When IrNbNi₂ (Cmcm) is calculated with r²SCAN, the mean interband ε″ (800–2500 nm) is 46.
We ran r²SCAN on TiTaCo2 (P4/mmm) and found that its DOS(E_F) is 0.70 per eV per atom.
We ran r2SCAN+rVV10 on CuFIK (P3m1) and found that its E above hull is 73 meV/atom, its E_coh per atom is 3.38 eV atom⁻¹, its volumetric mass density is 4.33 g/cc and its formation energy per atom including spin-orbit coupling is -1.526 eV atom⁻¹.
We ran r²SCAN on GeHgLi₂O₄ (I4̄2m) and found that its mean Bader basin volume V_Bader of Li is 3.0 Å3, its mean Bader basin volume V_Bader of Hg is 20.3 Å3, its mean Bader basin volume V_Bader of Ge is 7.9 Å3 and its mean Bader basin volume V_Bader of O is 14.9 Å3.
When La5Sn3Cl (P63/mcm) is calculated with r²SCAN, the mean Bader basin volume V_Bader of La is 25.9 Å3, the mean Bader basin volume V_Bader of Sn is 42.5 Å3 and the mean Bader basin volume V_Bader of Cl is 24.5 Å3.
When Ge₃LaPt₆Si (P6̄m2) is calculated with r²SCAN, the G is 38.9 GPa, the tensile modulus is 109 GPa, the Poisson ratio (ν) is 0.40, the volumetric mass density is 14.1 g/cc, the bulk modulus is 185 GPa and the elastic anisotropy index Aᵁ is 0.58.
We ran r²SCAN on AgGa₅Rh₄ (P4/mmm) and found that its 4p orbital population per Ga atom (occupied states) is 2.1 and its centre of gravity of the occupied Ga 4p states with respect to the Fermi energy is -4.76 eV.
We ran r²SCAN on NiPtSn₂Zr₂ (Pm) and found that its energy separation between the two highest valence bands is 0.01 eV.
When CaNiO₃ (R3̄c) is calculated with r2SCAN+U, the ρλ along the worst axis is 67.6 ×10⁻¹⁶ Ω m² and the transport spin polarization P_t is 100 %.
When CuGe₂P₄Si (I4̄2m) is calculated with r²SCAN, the Drude plasma frequency is 3.78 eV, the r.m.s. Fermi speed is 5.42 ×10⁵ m/s, the bulk resistivity × electron mean free path is 19.5 ×10⁻¹⁶ Ω m², the lowest plasma frequency ω_p is 3.24 eV, the highest plasma frequency ω_p in any direction is 4.02 eV and the product of resistivity and electron mean free path along the most favourable axis is 17.3 ×10⁻¹⁶ Ω m².
We ran r2SCAN+rVV10 on Sr4InN (Cmcm) and found that its first-neighbor distance r(Sr–N) is 2.46 angstrom and its first-neighbor distance r(Sr–In) is 3.57 angstrom.
We ran r2SCAN shifted to the HSE06 gap on Ca₂IrO₆Pt (C2/m) and found that its static index of refraction (electronic only) is 2.54, its clamped-ion dielectric permittivity ε(∞) is 6.46, its n(589 nm) is 2.96, its static electronic birefringence is 0.512, its optical birefringence at 589 nm is 1.139 and its direct absorption onset at α = 1 μm⁻¹ is 1.70 eV.
We ran HSE on C₁₄H₁₂Cl₂N₂O (P1̄) and found that its computed VBM–CBM gap is 3.1 eV.
When K2CeI2Cl4 (C2/m) is calculated with r2SCAN + spin-orbit coupling, the magnitude of the valence-band spin splitting is 0.00 meV, the spin-splitting parameter α of the valence band is 0.00 eV Å, the SOC-induced conduction-band spin splitting is 0.00 meV and the conduction-band spin-splitting coefficient α is 0.00 eV Å.
We ran HSE on IrLiO₆Y₂ (P2₁/c) and found that its computed lowest direct bandgap is 1.55 eV.
We ran r2SCAN+rVV10 on Pu₂Rb₂Se₆Zr (C2/m) and found that its E above hull is 5 meV/atom, its E_coh per atom is 4.59 eV atom⁻¹, its volumetric mass density is 5.70 g/cc and its formation energy per atom including spin-orbit coupling is -1.733 eV atom⁻¹.
When PdSmSn (Pnma) is calculated with r²SCAN, the real part of the dielectric function at 633 nm is 1.3 and the ε″(633 nm) is 13.
When Cl₆CoNiRb (P312) is calculated with r2SCAN+U+rVV10, the electron effective mass is 19.00 m₀.
We ran HSE on Eu2VO4 (C2/m) and found that its magnitude of the largest Eu magnetic moment within atomic spheres is 6.43 Bohr magnetons and its magnitude of the largest V magnetic moment within atomic spheres is 1.25 Bohr magnetons.
When Ba2ThS6 (P42/nmc) is calculated with r2SCAN+rVV10 shifted to the HSE06 gap, the static index of refraction (electronic only) is 2.32, the clamped-ion dielectric permittivity ε(∞) is 5.39, the n(589 nm) is 2.44, the static electronic birefringence is 0.100, the optical birefringence at 589 nm is 0.121 and the direct absorption onset at α = 1 μm⁻¹ is 2.66 eV.
We ran r²SCAN on Cr₄Ga₁₇Pt (F4̄3m) and found that its 3d orbital population per Cr atom (occupied states) is 5.4, its centre of gravity of the occupied Cr 3d states with respect to the Fermi energy is -1.78 eV, its 5d orbital population per Pt atom (occupied states) is 8.8, its centre of gravity of the occupied Pt 5d states with respect to the Fermi energy is -4.04 eV, its 4s orbital population per Ga atom (occupied states) is 1.1 and its centre of gravity of the occupied Ga 4s states with respect to the Fermi energy is -6.23 eV.
We ran r2SCAN+rVV10 on Sc2O2IBr (C2/m) and found that its effective hole mass for density of states calculations is 3.5 m₀, its hole effective density of states (Nv) at 300 K is 1.6e+20 cm⁻³ and its energy separation between the two highest valence bands is 0.00 eV.
We ran r2SCAN+rVV10 on ErK₃Se₆Sm₂ (C2/m) and found that its conduction-band density-of-states effective mass is 1.4 m₀, its effective density of states for electrons at T = 300 K is 4e+19 cm⁻³, its energy separation to the next conduction band is 0.37 eV, its hole effective mass is 0.71 m₀, its effective hole mass for density of states calculations is 1.3 m₀ and its hole effective density of states (Nv) at 300 K is 3.8e+19 cm⁻³.
When Al₃CuGe₂La₃ (P6̄2m) is calculated with r²SCAN, the DOS(E_F) is 0.48 per eV per atom.
When Mg₃Pt₁₂Sb (P4/mmm) is calculated with r²SCAN, the ε_2^inter(3 eV) is 17 and the ε_2^inter(5 eV) is 6.2.
When Co₂CuTi (Fm3̄m) is calculated with r²SCAN, the DOS(E_F) is 0.57 per eV per atom.
We ran r²SCAN on Al₄Sr₅ (C2/m) and found that its heat of formation is -0.2 eV atom⁻¹.
We ran r2SCAN+U on ZnNiFeO(PO4)2 (Pnma) and found that its energy offset ΔE to the next same-spin valence band is 0.00 eV.
We ran r²SCAN on Ca₂Ni₃ (Immm) and found that its CIELAB lightness L* is 78, its redness (a*) is 2, its b* coordinate in CIELAB colour space is 2 and its metric chroma C*_ab is 3.
When Ba2MgGa2As4 (C2/m) is calculated with HSE, the computed lowest direct bandgap is 0.79 eV and the computed electronic band gap E_g with SOC included is 0.46 eV.
We ran r2SCAN+rVV10 on CsKEu2Bi2 (P4mm) and found that its DOS-weighted average of E − E_VBM over occupied Eu 4f states is -0.09 eV, its 6s orbital population per Bi atom (occupied states) is 1.6, its DOS-weighted average of E − E_VBM over occupied Bi 6s states is -10.21 eV, its 6p orbital population per Bi atom (occupied states) is 4.1 and its DOS-weighted average of E − E_VBM over occupied Bi 6p states is -1.60 eV.
We ran r2SCAN+U on CuH₆O₆Ra₂ (P2₁/c) and found that its average Bader charge of Ra is 1.68 e, its average Bader charge of Cu is 1.17 e, its average Bader charge of O is -1.31 e and its average Bader charge of H is 0.56 e.